DFT results

At the GGA-PBEsol level, a neutral O vacancy (next to 1 Hf and 2 Sn) in HfSnO4 [P-42_1m, tetragonal] (24-atom cell, from the pure elements) shows a formation energy of 4.3 eV. At the MACE-MPA-0 (machine-learned potential) level, neutral H at an interstitial site in BaCuZnAl [R3m, rhombohedral] (32-atom cell, from the pure elements) shows a formation energy of -0.6 eV. According to rev-vdW-DF2, neutral Zn on the Pd site in SrPd2Zn [C2/m, monoclinic] (36-atom cell, from the pure elements) (remark: doubtful: it includes the strain energy of another functional's geometry) has a formation energy of 0.7 eV. According to r²SCAN, neutral Te on the Y site (next to 3 Se and 3 Te) in Y8PTe4Se3 [R-3m, rhombohedral] (32-atom cell, from the pure elements) (remark: doubtful) has a formation energy of 2.4 eV. According to GGA-PBEsol, a neutral Ba vacancy (9-fold site) in Ba8Bi5Se [I-4] (28-atom cell, from the pure elements) has a formation energy of 3.2 eV. At the BEEF-vdW level, a neutral C vacancy (site 2 of 6) in TiSi2C3 [Cm, monoclinic] (48-atom cell, from the pure elements) (remark: doubtful: it includes the strain energy of another functional's geometry) shows a formation energy of 2.6 eV. According to PET-OMat-S (machine-learned potential), a neutral Ge vacancy (site 2 of 2) in ZrGe5N8 [I-4, tetragonal] (28-atom cell, from the pure elements) (remark: doubtful: the cell, or its vacuum, may be too small for this result) has a formation energy of 5.9 eV. According to r2SCAN+rVV10+SOC, a neutral I vacancy (site 2 of 4) in Tl2ZnI4 [P21] (28-atom cell, from the pure elements) (remark: doubtful: it includes the strain energy of another functional's geometry) has a formation energy of 3.6 eV. According to GAM, a neutral Cd vacancy in K2CdSn [Cmcm, orthorhombic] (32-atom cell, from the pure elements) (remark: doubtful: it includes the strain energy of another functional's geometry) has a formation energy of 0.7 eV. At the GGA-PBEsol level, a neutral Si vacancy in ordered Ge0.5Si2Sn0.5C2 [I-4, tetragonal] (40-atom cell, from the pure elements) shows a formation energy of 3.6 eV. According to r2SCAN+rVV10, neutral Ni on the Cu site (site 2 of 2) in Ti2IrNiCu2Al2 [P-4m2, tetragonal] (32-atom cell, from the pure elements) has a formation energy of -0.5 eV. According to r²SCAN, neutral La on the Ca site in CaLaSe2 [I4_1/amd, tetragonal] (32-atom cell, from the pure elements) has a formation energy of 0.0 eV.